Simulation summary

[r2SCAN] AuTiSi [Pnma, no. 62]: CIE 1976 lightness = 75, a* value = 2, CIE 1976 b* coordinate = 1, chroma in the CIE L*a*b* colour space = 2
[r2SCAN] Ni2PaCaP2 [P-3m1, no. 164]: CIE 1976 lightness = 75, a* value = -1, CIE 1976 b* coordinate = 9, chroma in the CIE L*a*b* colour space = 9
[r2SCAN] AuPd9Mg2 [P4/mmm, no. 123]: CIE 1976 lightness = 83, a* value = 1, CIE 1976 b* coordinate = 2, chroma in the CIE L*a*b* colour space = 2
[r2SCAN] HfZr5Si4 [P4/m]: CIE 1976 lightness = 75, a* value = 0.00, CIE 1976 b* coordinate = 5, chroma in the CIE L*a*b* colour space = 5
[r2SCAN] Ag2Ca2Ba [P2_1/m, no. 11]: CIE 1976 lightness = 82, a* value = 0.00, CIE 1976 b* coordinate = 10, chroma in the CIE L*a*b* colour space = 10
[r2SCAN] Pt3HfMg2 [P-3m1, no. 164]: CIE 1976 lightness = 83, a* value = 3, CIE 1976 b* coordinate = 22, chroma in the CIE L*a*b* colour space = 22
[r2SCAN] Al3Ir2Ba [Cmcm, no. 63]: CIE 1976 lightness = 73, a* value = 4, CIE 1976 b* coordinate = 1, chroma in the CIE L*a*b* colour space = 4
[r2SCAN] Ga2Cu4MnMg [P4/mmm, no. 123]: CIE 1976 lightness = 76, a* value = 4, CIE 1976 b* coordinate = -1, chroma in the CIE L*a*b* colour space = 4
[r2SCAN] SrAl2Sn2 [I4/mmm]: CIE 1976 lightness = 81, a* value = -3, CIE 1976 b* coordinate = -3, chroma in the CIE L*a*b* colour space = 4
[r2SCAN] GaPtCaSr [Amm2, no. 38]: CIE 1976 lightness = 75, a* value = 2, CIE 1976 b* coordinate = 3, chroma in the CIE L*a*b* colour space = 4
[r2SCAN] Pb3RuLa5 [P6_3/mcm, no. 193]: CIE 1976 lightness = 76, a* value = 1, CIE 1976 b* coordinate = 0.00, chroma in the CIE L*a*b* colour space = 1
[r2SCAN] Al2GaPt5 [Pbam, no. 55]: CIE 1976 lightness = 82, a* value = -1, CIE 1976 b* coordinate = 5, chroma in the CIE L*a*b* colour space = 5
[r2SCAN] Pt2YCaP2 [P-3m1, no. 164]: CIE 1976 lightness = 72, a* value = 2, CIE 1976 b* coordinate = 16, chroma in the CIE L*a*b* colour space = 17
[r2SCAN] L11 AgPd [R-3m, no. 166]: CIE 1976 lightness = 80, a* value = 2, CIE 1976 b* coordinate = 2, chroma in the CIE L*a*b* colour space = 2
[r2SCAN] Al2InSc2 [Cmmm, no. 65]: CIE 1976 lightness = 77, a* value = 1, CIE 1976 b* coordinate = 4, chroma in the CIE L*a*b* colour space = 4
[r2SCAN] SrPdAuGe2 [I-4m2]: CIE 1976 lightness = 73, a* value = 4, CIE 1976 b* coordinate = 3, chroma in the CIE L*a*b* colour space = 4
[r2SCAN] Sn2Al3AgY3 [P-62m, no. 189]: CIE 1976 lightness = 78, a* value = 0.00, CIE 1976 b* coordinate = -1, chroma in the CIE L*a*b* colour space = 1
[r2SCAN+rVV10] CsCl-type NpTe: CIE 1976 lightness = 64, a* value = 0.00, CIE 1976 b* coordinate = -1, chroma in the CIE L*a*b* colour space = 1
[r2SCAN] AlScSi [Cmcm, no. 63]: CIE 1976 lightness = 79, a* value = -1, CIE 1976 b* coordinate = 3, chroma in the CIE L*a*b* colour space = 4
[r2SCAN] Au4Pd3Ti2 [C2/m, no. 12]: CIE 1976 lightness = 80, a* value = 0.00, CIE 1976 b* coordinate = -5, chroma in the CIE L*a*b* colour space = 5
[r2SCAN] Zn2InGa5 [Immm]: CIE 1976 lightness = 94, a* value = 0.00, CIE 1976 b* coordinate = -1, chroma in the CIE L*a*b* colour space = 1
[r2SCAN] SnInRh [F-43m, no. 216]: CIE 1976 lightness = 71, a* value = 2, CIE 1976 b* coordinate = -6, chroma in the CIE L*a*b* colour space = 6
[r2SCAN] FeCoP2 [P21/m]: CIE 1976 lightness = 74, a* value = -1, CIE 1976 b* coordinate = 6, chroma in the CIE L*a*b* colour space = 6
[r2SCAN] InCoZr [P-62m, no. 189]: CIE 1976 lightness = 79, a* value = -1, CIE 1976 b* coordinate = 1, chroma in the CIE L*a*b* colour space = 2
[r2SCAN] MoVNb [I4mm, no. 107]: CIE 1976 lightness = 83, a* value = -1, CIE 1976 b* coordinate = 2, chroma in the CIE L*a*b* colour space = 2
[r2SCAN] GaAu3Si [Cmcm, no. 63]: CIE 1976 lightness = 75, a* value = 2, CIE 1976 b* coordinate = 1, chroma in the CIE L*a*b* colour space = 2
[r2SCAN] CaAl11 [I41/amd]: CIE 1976 lightness = 94, a* value = 1, CIE 1976 b* coordinate = 0.00, chroma in the CIE L*a*b* colour space = 1
[r2SCAN] Cu2PtSc [I4/mmm, no. 139]: CIE 1976 lightness = 75, a* value = -1, CIE 1976 b* coordinate = -4, chroma in the CIE L*a*b* colour space = 4
[r2SCAN] MnNbGe [P-62m, no. 189]: CIE 1976 lightness = 76, a* value = 2, CIE 1976 b* coordinate = 2, chroma in the CIE L*a*b* colour space = 3
[r2SCAN] Mg3ZnGa [C2/m]: CIE 1976 lightness = 91, a* value = -2, CIE 1976 b* coordinate = -1, chroma in the CIE L*a*b* colour space = 2
[r2SCAN] GaAu11Sr [C2/m, no. 12]: CIE 1976 lightness = 84, a* value = 2, CIE 1976 b* coordinate = 14, chroma in the CIE L*a*b* colour space = 14
[r2SCAN] NiCo2La4 [I-42d, no. 122]: CIE 1976 lightness = 83, a* value = 3, CIE 1976 b* coordinate = 1, chroma in the CIE L*a*b* colour space = 3